Ti substituting for Ru at the Σ3 (111)[1$\bar{1}$0] symmetric tilt grain boundary in CsCl-type RuAl, with 1.62 solute atoms per square nanometre
functional: r²SCAN
remark: not checked against measurements
lowest segregation energy relative to the same kind of site in bulk RuAl (negative if bound): -0.67 eV